Compound  Space group  System  Functional  Remark  Result
CsNa2Bi  P-3m1  -  PET-OMAD-S (machine-learned potential)  -  modulus of rigidity (Hill average) 7.55 GPa; VRH-averaged elastic modulus E 18.61 GPa; elastic modulus C11 27.13 GPa; elastic modulus C12 9.41 GPa; elastic modulus C13 5.62 GPa; elastic modulus C33 14.88 GPa
ordered In0.5GaAl0.5O3  R-3  -  GGA-PBEsol  -  frequency of the lowest Γ-point optical mode (negative values denote imaginary frequencies) 112.8 cm^-1
ordered Cs0.75Rb0.25Se3  P1  -  HSEsol  doubtful: it includes the strain energy of another functional's geometry  alloy formation enthalpy from the P-1 parent compounds CsSe3 and RbSe3 0.793 meV atom⁻¹
CaCuP2  -  (100) surface slab, ca. 10 Å thick, in the ordered crystal's own setting  HSE  -  workfunction 3.88 eV
FeCo6Ni2  -  (001) surface slab, ca. 10 Å thick, in the ordered crystal's own setting  r²SCAN  -  net magnetization 1.69 μB/atom
Sc5IrZn4  P4/mmm  (110) surface, 9.3 Å film  r²SCAN  -  workfunction 3.82 eV
InAlSe3  -  arsenic substitutional on selenium (As_Se) (next to 3 Al) in a sheet, 2.78% As doping  HSE  doubtful: the k-mesh, or the interpolation on it, may be too coarse  calculated largest gap near EF 2.072 eV
BeAg2GeS4  I-4  Bi substituting for Ge, 1 in 4  r²SCAN+D3(BJ)  -  total magnetization of the cell 1 μ_B; largest on-site spin moment 0.131 μ_B
AlB2-type CrB2  P6/mmm  aluminum substitutional on chromium (Al_Cr), 25% Al doping  r²SCAN  -  unit-cell parameter a 2.968 Å; unit cell dimension c 3.118 Å; average bond length at the dopant site (12 nearest neighbors) 2.317 Å; per-atom volume change ΔV/V0 1.133 %
Li2Ba2ZrS5  C2/m  -  HSE  -  calculated largest gap near EF 1.924 eV; calculated E_gap (HOMO-LUMO) 1.924 eV
Cr3Al4  I4/mmm  -  GGA-PBEsol  -  mean density of states in a window of roughly ±0.2 eV centred on EF 0.486 states/eV per atom; spin polarization near EF -14.90 %; modulus of rigidity (Hill average) 97.88 GPa; VRH-averaged elastic modulus E 240.8 GPa; elastic modulus C11 267.4 GPa; elastic modulus C12 94.17 GPa
V5Co  Cmmm  -  BEEF-vdW  -  mean density of states in a window of roughly ±0.4 eV centred on EF 1.173 states/eV per atom
ordered Hf0.25Ti0.75Si  Pmc21  neutral hafnium vacancy (V_Hf), 32-atom supercell, elemental reference states  r²SCAN  -  E_f 3.50 eV
HfZr4C4  I4/m  -  PET-MAD-S 1.6 (machine-learned potential)  -  ΔHf -1.00 eV per atom
Sn2Ge3C  P3m1  nitrogen substitutional on carbon (N_C), 1/4 substitution  PET-MAD-S 1.6 (machine-learned potential)  -  substitution energy -0.68 eV
half-Heusler NaCdAs  -  (110) face, film thickness 18.4 Å  r²SCAN+rVV10  -  ionization energy 3.76 eV